Calculated properties

We ran DFT-HSE06 on Cu substituting for Ir in VIr3 [Pm-3m] (1 in 24) and found that its N(E) within ~0.4 eV of EF is 0.410 states/eV per atom.

We ran BEEF-vdW on a neutral missing O atom (v_O) (next to 2 Ga and 1 Sb) in Ga2MnSbO8 [Cmmm, No. 65] (vs. pure elements, 24 atoms/cell) (remark: doubtful: it includes the strain energy of another functional's geometry) and found that its defect formation energy is 0.93 eV.

We ran DFT-HSE06 on a neutral Ga-on-As antisite in NaGaAs [C2/m] (36-atom cell) (remark: doubtful: the k-mesh, or the interpolation on it, may be too coarse) and found that its calculated widest DOS gap near the Fermi level EF is 0.254 eV.

When Al6RhNi2Co2Ru [Pmm2, No. 25] is calculated with MACE-MPA-0 (machine-learned potential), the shear modulus (VRH average) is 96.86 GPa, the Young's modulus (Voigt–Reuss–Hill average) is 247.2 GPa, the maximum zone-centre phonon frequency ω_max of the modelled cell is 377.3 cm^-1, the ΔE_mix vs. Pmm2 RuCo2Ni3Al6 and Pmm2 RuCo2Rh3Al6 is 0.953 meV per atom, the Poisson's ratio from the Hill-averaged bulk and shear moduli is 0.276 and the longitudinal sound velocity vl (polycrystalline) is 6.843 km s⁻¹.

We ran HISS on neutral antisite W on the Co sublattice (W_Co) (next to 2 Co, 6 Rh, 2 Ti and 2 W) in Co3Rh3WTi [P-4m2, No. 115] (calculated in a cell of 32 atoms) and found that its N(E) within ~0.4 eV of EF is 0.319 states/eV per atom.

When a neutral missing Al atom (v_Al) (next to 4 Al, 2 Ir and 8 Sc) in Al3IrSc4 [Pmmm, No. 47] (vs. pure elements, 32 atoms/cell) is calculated with DFT-PBEsol, the defect formation energy is 1.38 eV.

When a neutral Ca interstitial (Ca_i) in Cu4Ca3 [R-3, No. 148] (28-atom supercell, Cu-rich conditions) is calculated with rev-vdW-DF2 (remark: doubtful: it includes the strain energy of another functional's geometry), the defect formation energy is 1.80 eV.

We ran DFT-r2SCAN on the Tl2HSBr (1 0 0) surface [P2_1/m, No. 11] (t_film = 18.0 Å) and found that its electron affinity is 2.85 eV.